DFT results

Q: What does PBEsol give for cubic perovskite SrFeO₃ (spins ferromagnetic)?
A: The heat of formation is -2.26 eV atom⁻¹.